First-principles data

Formula & Symmetry & lab value & Theory & Remark & Result \\
\hline
CoSn & Pm-3m & - & SevenNet-0 (machine-learned potential) & - & longitudinal speed of sound in a polycrystal 3.893 km/s; transverse speed of sound in a polycrystal 0.907 km/s; elastic Debye temperature 123.8 K \\
trigonal Se & - & highest zone-centre phonon = 29.5 meV (trigonal, A1 mode, Raman) & r²SCAN & doubtful: it relaxed to a cell whose proportions differ from the given one's by over 8%; without LO-TO splitting & top optical phonon 246 cm-1 \\
Nb6AgPd3 & Amm2 & - & PET-OMat-S (machine-learned potential) & - & lowest optical phonon at the zone centre (negative if imaginary) 55.83 cm⁻¹ \\
Lu3Rh2Pt & P4/mmm & - & r2SCAN+SOC & doubtful & density of states within about 0.2 eV of the Fermi level 0.394 states/eV per atom \\